Simulation summary

Calculations on monoclinic CuPSb<sub>2</sub>Ti<sub>2</sub> in Cm with GGA-PBEsol yield a calculated bandgap energy of 0.00 eV.